{"formula": "Sc3Sb", "sg": "Pm-3n", "xc": "DFT-r2SCAN", "remark": "without LO-TO splitting", "top zone-centre optical mode [cm-1]": 311}